DFT results

- orthorhombic ordered Sc0.875In0.125N (Pmmm), Si dopant on a N site (site 2 of 5), 1 of 16 replaced: r2SCAN+D3(BJ)-ATM calculated gap between filled and empty levels 0.000 eV
- RuZnO4 (P2/c), (001) surface, 10.0 Å film: r2SCAN mean distance to the nearest neighbour 1.832 Å, distance between the film's outermost nuclei 9.367 Å, shortest distance between two atoms 1.740 Å
- monoclinic TaW5 (C2/m), (100) slab, film thickness 14.3 Å: HSE06 (remark: doubtful) density of states within about 0.2 eV of the Fermi level 0.446 states/eV per atom
- orthorhombic MgScPd5Pt (I2_12_12_1): MACE-MPA-0 (machine-learned potential) volume 16.1 Å³/atom
- Pd3Cu (P63/mmc), (0001) surface, 11.1 Å film: r2SCAN+SOC calculated band gap 0.00 eV
- trigonal Fr2BiF6 (P-3m1), (10-10) slab, film thickness 11.4 Å: r2SCAN calculated band gap 0.00 eV
- LaIrRhSnP (P4/nmm), neutral La vacancy, 30-atom cell: r2SCAN+SOC density of states within about 0.4 eV of the Fermi level 0.467 states/eV per atom
- Nb5Ru6Pt (Immm), (001) surface, 6.3 Å film: r2SCAN density of states within about 0.2 eV of the Fermi level 1.026 states/eV per atom